CsP3Zn4 (space group P4/mmm); derived from AMSET without the carriers' screening of phonons (r²SCAN's bands fitted to HSE06's, with spin-orbit coupling), and from the phonons' Boltzmann equation (r²SCAN+rVV10); peak figure of merit with electrons at 900 K for the lattice scaled from 300 K: 0.523
HgGeN2 (space group Pna21); derived from AMSET without the carriers' screening of phonons (r²SCAN's bands fitted to HSE06's, with spin-orbit coupling), and from the phonons' Boltzmann equation (r²SCAN); peak figure of merit with electrons at 900 K for the lattice scaled from 300 K: 0.2833
CaGa4O7 (space group C2/c); derived from AMSET without the carriers' screening of phonons (r²SCAN's bands fitted to HSE06's, with spin-orbit coupling), and from the phonons' Boltzmann equation (r²SCAN); peak figure of merit with electrons at 900 K for the lattice scaled from 300 K: 0.0671
Bi2La4O9 (space group P1); derived from AMSET without the carriers' screening of phonons (r²SCAN's bands fitted to HSE06's, with spin-orbit coupling), and from the phonons' Boltzmann equation (r²SCAN); peak figure of merit with electrons at 900 K for the lattice scaled from 300 K: 0.102
CdLi2S4Sn (space group Pmn21); derived from AMSET without the carriers' screening of phonons (r²SCAN's bands fitted to HSE06's, with spin-orbit coupling), and from the phonons' Boltzmann equation (r²SCAN+rVV10); peak figure of merit with electrons at 900 K for the lattice scaled from 300 K: 0.158
BaCu2Se4Sn (space group Ama2); derived from AMSET without the carriers' screening of phonons (r²SCAN's bands fitted to HSE06's, with spin-orbit coupling), and from the phonons' Boltzmann equation (r²SCAN+rVV10); peak figure of merit with electrons at 900 K for the lattice scaled from 300 K: 0.808
ordered Hg0.5Zn0.5Se0.5S0.5 (space group R3m); derived from AMSET without the carriers' screening of phonons (r²SCAN's bands fitted to HSE06's, with spin-orbit coupling), and from the phonons' Boltzmann equation (r²SCAN); peak figure of merit with electrons at 900 K for the lattice scaled from 300 K: 0.537
AgAlBe2Te4 (space group I-42m); derived from AMSET without the carriers' screening of phonons (r²SCAN's bands fitted to HSE06's, with spin-orbit coupling), and from the phonons' Boltzmann equation (r²SCAN+rVV10); peak figure of merit with electrons at 900 K for the lattice scaled from 300 K: 0.83
CdZn4Se5 (space group I-4m2); derived from AMSET without the carriers' screening of phonons (r²SCAN's bands fitted to HSE06's, with spin-orbit coupling), and from the phonons' Boltzmann equation (r²SCAN+rVV10); peak figure of merit with electrons at 900 K for the lattice scaled from 300 K: 0.213
chalcopyrite MgP2Sn; derived from AMSET without the carriers' screening of phonons (r²SCAN's bands fitted to HSE06's, with spin-orbit coupling), and from the phonons' Boltzmann equation (r²SCAN); peak figure of merit with electrons at 900 K for the lattice scaled from 300 K: 0.369
InNa3O3 (space group P-1); derived from AMSET without the carriers' screening of phonons (r²SCAN's bands fitted to HSE06's, with spin-orbit coupling), and from the phonons' Boltzmann equation (r²SCAN); peak figure of merit with electrons at 900 K for the lattice scaled from 300 K: 0.1557
monazite-type LaO4V, temperature: 300; derived from AMSET without the carriers' screening of phonons (r²SCAN's bands fitted to HSE06's, with spin-orbit coupling), and from the phonons' Boltzmann equation (r²SCAN); peak figure of merit with electrons at 900 K for the lattice scaled from 300 K: 0.065
MgZnS2 (space group P-4m2); derived from AMSET without the carriers' screening of phonons (r²SCAN's bands fitted to HSE06's, with spin-orbit coupling), and from the phonons' Boltzmann equation (r²SCAN+rVV10); peak figure of merit with electrons at 900 K for the lattice scaled from 300 K: 0.064
Mg3O8V2 (space group Cmce); derived from AMSET without the carriers' screening of phonons (r²SCAN's bands fitted to HSE06's, with spin-orbit coupling), and from the phonons' Boltzmann equation (r²SCAN); peak figure of merit with electrons at 900 K for the lattice scaled from 300 K: 0.019
In3S6Sc (space group R3); derived from AMSET without the carriers' screening of phonons (r²SCAN's bands fitted to HSE06's, with spin-orbit coupling), and from the phonons' Boltzmann equation (r²SCAN+rVV10); peak figure of merit with electrons at 900 K for the lattice scaled from 300 K: 0.342
InS3Si (space group P-31m); derived from AMSET without the carriers' screening of phonons (r²SCAN's bands fitted to HSE06's, with spin-orbit coupling), and from the phonons' Boltzmann equation (r²SCAN+rVV10); peak figure of merit with electrons at 900 K for the lattice scaled from 300 K: 0.1896